Calculated properties

1. Hf3Cu2Ag (Fd-3m), (111) surface: r²SCAN surface formation energy 1.66 J/m2
2. magnesium molybdenum tin antimonide Mg7MoSn8Sb16 (P-4, no. 81), (102)-oriented surface: r²SCAN+rVV10 (remark: may be polar) surface formation energy 0.60 J/m2